Computed values

Pb2CdI6 (P-31m), at 1.5 GPa / HSE06+D3 / computed Eg (direct): 3.210 eV
Fr4ZnAs2 (R-3m, no. 166), constrained to the Fr4ZnP2 lattice / HISS+SOC / computed Eg (direct): 1.324 eV